{"formula": "CrNb3Se6", "sg": "P1", "xc": "r2SCAN meta-GGA", "occupation n_3d per Cr atom": 4.8, "VBM-referenced center of mass of the occupied Cr 3d partial DOS [eV]": -2.60, "occupation n_4d per Nb atom": 4.1, "VBM-referenced center of mass of the occupied Nb 4d partial DOS [eV]": -2.64, "occupation n_4p per Se atom": 4.4, "VBM-referenced center of mass of the occupied Se 4p partial DOS [eV]": -3.52}
{"formula": "WNb₃Te₇Se", "sg": "R3m", "xc": "r2SCAN+rVV10", "occupation n_4d per Nb atom": 4.3, "occupied Nb 4d band center relative to the Fermi level [eV]": -2.29, "occupation n_5d per W atom": 5.0, "occupied W 5d band center relative to the Fermi level [eV]": -2.92, "occupation n_5s per Te atom": 1.8, "occupied Te 5s band center relative to the Fermi level [eV]": -11.21}
{"formula": "Ni₈LaSrB₂", "sg": "P6/mmm", "xc": "r2SCAN meta-GGA", "occupation n_5d per La atom": 2.5, "occupied La 5d band center relative to the Fermi level [eV]": -2.59, "occupation n_4f per La atom": 0.3, "occupied La 4f band center relative to the Fermi level [eV]": -1.64, "occupation n_3d per Ni atom": 8.9, "occupied Ni 3d band center relative to the Fermi level [eV]": -1.94}
{"formula": "C₁₄H₁₁NO", "sg": "P1̄", "xc": "r2SCAN+rVV10", "occupation n_2p per C atom": 2.8, "VBM-referenced center of mass of the occupied C 2p partial DOS [eV]": -4.80, "occupation n_1s per H atom": 0.7, "VBM-referenced center of mass of the occupied H 1s partial DOS [eV]": -5.74, "occupation n_2p per O atom": 4.7, "VBM-referenced center of mass of the occupied O 2p partial DOS [eV]": -3.34}
{"formula": "MnAgRbSe₂", "sg": "Cmme", "xc": "r2SCAN+rVV10", "occupation n_4p per Se atom": 5.0, "VBM-referenced center of mass of the occupied Se 4p partial DOS [eV]": -2.33}
{"formula": "SrCu3P2", "sg": "C2/m", "xc": "r2SCAN meta-GGA", "occupation n_3d per Cu atom": 9.7, "occupied Cu 3d band center relative to the Fermi level [eV]": -3.41, "occupation n_3p per P atom": 4.3, "occupied P 3p band center relative to the Fermi level [eV]": -3.93}
{"formula": "Zn₈Pt₂Ni", "sg": "Immm", "xc": "r2SCAN meta-GGA", "occupation n_3d per Ni atom": 9.1, "occupied Ni 3d band center relative to the Fermi level [eV]": -1.83, "occupation n_5d per Pt atom": 9.4, "occupied Pt 5d band center relative to the Fermi level [eV]": -3.66, "occupation n_3d per Zn atom": 10, "occupied Zn 3d band center relative to the Fermi level [eV]": -7.64}
{"formula": "RuNiFeGe", "sg": "F4̄3m", "xc": "r2SCAN meta-GGA", "occupation n_4s per Ge atom": 1.4, "occupied Ge 4s band center relative to the Fermi level [eV]": -10.47, "occupation n_4p per Ge atom": 3.1, "occupied Ge 4p band center relative to the Fermi level [eV]": -5.07}
{"formula": "Sb₂OSe₂", "sg": "Cmc2₁", "xc": "r2SCAN meta-GGA", "occupation n_4p per Se atom": 4.5, "VBM-referenced center of mass of the occupied Se 4p partial DOS [eV]": -2.67}
{"formula": "Sn₂RhY₆", "sg": "P6̄2m", "xc": "r2SCAN meta-GGA", "occupation n_4d per Y atom": 2.0, "occupied Y 4d band center relative to the Fermi level [eV]": -1.51, "occupation n_4d per Rh atom": 8.4, "occupied Rh 4d band center relative to the Fermi level [eV]": -2.44, "occupation n_5s per Sn atom": 1.4, "occupied Sn 5s band center relative to the Fermi level [eV]": -7.37}
{"formula": "IrFe₃La₄Si₄", "sg": "P4̄m2", "xc": "r2SCAN meta-GGA", "occupation n_5d per La atom": 2.4, "occupied La 5d band center relative to the Fermi level [eV]": -2.08, "occupation n_4f per La atom": 0.2, "occupied La 4f band center relative to the Fermi level [eV]": -1.76, "occupation n_3d per Fe atom": 6.8, "occupied Fe 3d band center relative to the Fermi level [eV]": -2.12}
{"formula": "Au₂CuSc", "sg": "Pmmn", "xc": "r2SCAN meta-GGA", "occupation n_3d per Sc atom": 2.0, "occupied Sc 3d band center relative to the Fermi level [eV]": -2.71, "occupation n_3d per Cu atom": 9.8, "occupied Cu 3d band center relative to the Fermi level [eV]": -2.73, "occupation n_5d per Au atom": 9.6, "occupied Au 5d band center relative to the Fermi level [eV]": -5.06}
{"formula": "PuCs₂F₆", "sg": "P3̄m1", "xc": "r2SCAN+U", "occupation n_2p per F atom": 5.6, "VBM-referenced center of mass of the occupied F 2p partial DOS [eV]": -2.96}
{"formula": "lithium zinc silicate", "sg": "P2₁/c", "xc": "r2SCAN meta-GGA", "occupation n_3d per Zn atom": 9.9, "VBM-referenced center of mass of the occupied Zn 3d partial DOS [eV]": -3.83, "occupation n_3p per Si atom": 0.9, "VBM-referenced center of mass of the occupied Si 3p partial DOS [eV]": -3.85, "occupation n_2p per O atom": 5.3, "VBM-referenced center of mass of the occupied O 2p partial DOS [eV]": -2.30}
{"formula": "TaAsPCl₁₃", "sg": "Cmc2₁", "xc": "r2SCAN+rVV10", "occupation n_5d per Ta atom": 3.2, "occupation n_4s per As atom": 1.8, "VBM-referenced center of mass of the occupied As 4s partial DOS [eV]": -8.96, "occupation n_4p per As atom": 2.3, "occupation n_3p per P atom": 2.5, "occupation n_3p per Cl atom": 5.3}
{"formula": "Zn2FeIrO6", "sg": "P21/c", "xc": "r2SCAN+U", "occupation n_3d per Zn atom": 9.9, "occupied Zn 3d band center relative to the Fermi level [eV]": -5.70, "occupation n_3d per Fe atom": 5.7, "occupied Fe 3d band center relative to the Fermi level [eV]": -6.76, "occupation n_5d per Ir atom": 6.4, "occupied Ir 5d band center relative to the Fermi level [eV]": -4.49}
{"formula": "Ga₂Ca₃P₄", "sg": "C2/c", "xc": "r2SCAN meta-GGA", "occupation n_4s per Ga atom": 1.0, "VBM-referenced center of mass of the occupied Ga 4s partial DOS [eV]": -7.82, "occupation n_4p per Ga atom": 2.0, "occupation n_3p per P atom": 4.4, "VBM-referenced center of mass of the occupied P 3p partial DOS [eV]": -2.41}
{"formula": "Sn₂GaMg₈", "sg": "C2/m", "xc": "r2SCAN meta-GGA", "occupation n_5p per Sn atom": 4.3, "occupied Sn 5p band center relative to the Fermi level [eV]": -3.04}
{"formula": "TlCs₂F₆", "sg": "Fm3̄m", "xc": "r2SCAN meta-GGA", "occupation n_2p per F atom": 5.6, "occupied F 2p band center relative to the Fermi level [eV]": -1.49}
{"formula": "In₄Au₃Ca₂Ge₂", "sg": "Cmmm", "xc": "r2SCAN meta-GGA", "occupation n_4s per Ge atom": 1.5, "occupied Ge 4s band center relative to the Fermi level [eV]": -8.70, "occupation n_4p per Ge atom": 3.3, "occupied Ge 4p band center relative to the Fermi level [eV]": -3.00}
{"formula": "InRbPo₂", "sg": "I4/mcm", "xc": "r2SCAN+rVV10", "occupation n_4p per Rb atom": 6.0, "VBM-referenced center of mass of the occupied Rb 4p partial DOS [eV]": -11.17, "occupation n_5s per In atom": 1.2, "VBM-referenced center of mass of the occupied In 5s partial DOS [eV]": -4.99, "occupation n_5p per In atom": 1.7, "VBM-referenced center of mass of the occupied In 5p partial DOS [eV]": -3.66}
{"formula": "ZnCuBaF₇", "sg": "P2₁/c", "xc": "r2SCAN meta-GGA", "occupation n_5p per Ba atom": 6.0, "VBM-referenced center of mass of the occupied Ba 5p partial DOS [eV]": -9.09, "occupation n_3d per Cu atom": 8.7, "VBM-referenced center of mass of the occupied Cu 3d partial DOS [eV]": -3.66, "occupation n_3d per Zn atom": 9.9, "VBM-referenced center of mass of the occupied Zn 3d partial DOS [eV]": -2.92}
{"formula": "Pd₈Sb", "sg": "I4/mmm", "xc": "r2SCAN meta-GGA", "occupation n_4d per Pd atom": 9.3, "occupied Pd 4d band center relative to the Fermi level [eV]": -2.55, "occupation n_5s per Sb atom": 1.5, "occupied Sb 5s band center relative to the Fermi level [eV]": -10.26, "occupation n_5p per Sb atom": 3.0, "occupied Sb 5p band center relative to the Fermi level [eV]": -4.90}
{"formula": "RhLa₃Sr", "sg": "P6₃/mmc", "xc": "r2SCAN meta-GGA", "occupation n_5d per La atom": 2.2, "occupied La 5d band center relative to the Fermi level [eV]": -1.32, "occupation n_4f per La atom": 0.1, "occupied La 4f band center relative to the Fermi level [eV]": -1.80, "occupation n_4d per Rh atom": 8.3, "occupied Rh 4d band center relative to the Fermi level [eV]": -3.00}
{"formula": "TaCoTe₂", "sg": "P2₁/c", "xc": "r2SCAN+rVV10", "occupation n_3d per Co atom": 7.9, "occupied Co 3d band center relative to the Fermi level [eV]": -2.06, "occupation n_5d per Ta atom": 4.1, "occupied Ta 5d band center relative to the Fermi level [eV]": -2.88, "occupation n_5s per Te atom": 1.8, "occupied Te 5s band center relative to the Fermi level [eV]": -11.75}
{"formula": "Zn₃Zr₅", "sg": "P4/mmm", "xc": "r2SCAN meta-GGA", "occupation n_4d per Zr atom": 3.3, "occupied Zr 4d band center relative to the Fermi level [eV]": -1.57, "occupation n_3d per Zn atom": 9.9, "occupied Zn 3d band center relative to the Fermi level [eV]": -7.32}
{"formula": "Th2N2Te", "sg": "I4/mmm", "xc": "r2SCAN meta-GGA", "occupation n_5s per Te atom": 1.7, "VBM-referenced center of mass of the occupied Te 5s partial DOS [eV]": -10.23, "occupation n_5p per Te atom": 4.6, "VBM-referenced center of mass of the occupied Te 5p partial DOS [eV]": -1.78}
{"formula": "AgSrBa", "sg": "I4mm", "xc": "r2SCAN meta-GGA", "occupation n_5p per Ba atom": 6.0, "occupied Ba 5p band center relative to the Fermi level [eV]": -14.50, "occupation n_4d per Ag atom": 9.9, "occupied Ag 4d band center relative to the Fermi level [eV]": -4.85}
{"formula": "PbIF", "sg": "P4/nmm", "xc": "r2SCAN+rVV10", "occupation n_6s per Pb atom": 1.9, "VBM-referenced center of mass of the occupied Pb 6s partial DOS [eV]": -6.56, "occupation n_6p per Pb atom": 1.1, "VBM-referenced center of mass of the occupied Pb 6p partial DOS [eV]": -3.68, "occupation n_5p per I atom": 5.3, "VBM-referenced center of mass of the occupied I 5p partial DOS [eV]": -1.28}
{"formula": "CdTlRbI₄", "sg": "P2₁/m", "xc": "r2SCAN+rVV10", "occupation n_4p per Rb atom": 6.0, "VBM-referenced center of mass of the occupied Rb 4p partial DOS [eV]": -9.91, "occupation n_6s per Tl atom": 2.0, "VBM-referenced center of mass of the occupied Tl 6s partial DOS [eV]": -3.88, "occupation n_6p per Tl atom": 0.9, "occupation n_4d per Cd atom": 10}
{"formula": "InAuNiSc", "sg": "F4̄3m", "xc": "r2SCAN meta-GGA", "occupation n_5s per In atom": 1.3, "occupied In 5s band center relative to the Fermi level [eV]": -6.56, "occupation n_5p per In atom": 2.7, "occupied In 5p band center relative to the Fermi level [eV]": -3.37}
{"formula": "NiTmGe₃", "sg": "Cmmm", "xc": "r2SCAN meta-GGA", "occupation n_4p per Ge atom": 2.8, "occupied Ge 4p band center relative to the Fermi level [eV]": -3.92}